{"compound": "orthorhombic Cs2 Pd1 Pt2 Se4", "space_group": "Fmmm", "method": "DFT-LDA", "remark": "doubtful: it includes the strain energy of another functional's geometry", "ΔH_mix relative to Cs2Pt3Se4 (Fmmm) and Cs2Pd3Se4 (Fmmm) [meV per atom]": -3.164}
{"compound": "orthorhombic Cs2 Pd2 Pt1 Se4", "space_group": "Fmmm", "method": "DFT-LDA", "remark": "doubtful: it includes the strain energy of another functional's geometry", "ΔH_mix relative to Cs2Pt3Se4 (Fmmm) and Cs2Pd3Se4 (Fmmm) [meV per atom]": -2.734}